rev-vdW-DF2 predicts that TaF5 adsorbed on bare NiSi(010), in the setting Pnma, whose b is the shortest axis (coverage 0.89 per nm², intact) (remark: partly dissociated, with a bond stretched by over 18%; the thin slab distorts; at best metastable, as a reacted form is lower in r2SCAN+rVV10) has a shortest bond from adsorbate Ta to surface Ni of 2.58 Å.